Computed values

At the r²SCAN+rVV10 level, triclinic Al$_{2}$In$_{2}$Zn$_{2}$AgLi$_{3}$S$_{10}$ in P1 shows a calculated density of 3.44 g/cm3, a signed distance to the hull of all other phases (positive above) of 35 meV atom⁻¹ and a cohesive energy E$_{c}$ of 3.83 eV atom⁻¹. According to r²SCAN, cubic Os$_{2}$Pb$_{2}$O$_{7}$ in Fd$\bar{3}$m has a calculated density of 10.51 g/cm3 and a cohesive energy E$_{c}$ of 4.94 eV atom⁻¹. At the r²SCAN level, tetragonal RhSc$_{2}$ in I4/mmm shows a calculated density of 5.51 g/cm3, a cohesive energy E$_{c}$ of 5.17 eV atom⁻¹ and a density of states at the Fermi energy of 0.726 per eV per atom. At the r²SCAN+U level, orthorhombic PdCu$_{16}$Sr$_{7}$O$_{24}$ in Pmm2 shows a calculated density of 5.48 g/cm3.